Calculated properties

With GFN1-xTB (tight binding), we obtain for AlB3N4 (P3m1, #156) (+1% biaxial strain parallel to (11-20)) an electron effective mass of 1.88 m_e. Calculations on YInN2 (P3m1) with GGA-PBEsol yield an electron effective mass of 0.12 m_e. With rev-vdW-DF2, we obtain for GeBi3SbTe7 (P3m1, #156) (-1.5% biaxial strain parallel to (0001)) an electron effective mass of 0.12 m_e. With GLLB-SC, we obtain for MgZnO2 (P3m1, #156) (+3% biaxial strain in (0001), no Poisson relaxation) an electron effective mass of 0.32 m_e. With GGA-PBEsol, we obtain for AlTaO4 (C2/m, #12) (ε_[010] = -1.5%, uniaxial) (remark: doubtful) an electron effective mass of 1.24 m_e. Calculations on Ga7AlSb3As5 (Cm) with r2SCAN meta-GGA (remark: doubtful: the gap is so narrow that the bands may be inverted) yield an electron effective mass of 0.05 m_e. With GGA-PBEsol, we obtain for MgGeO2 (P4/nmm, #129) an electron effective mass of 0.44 m_e. With GGA-PBEsol, we obtain for HfZrN2F2 (P-4m2, #115) an electron effective mass of 1.18 m_e.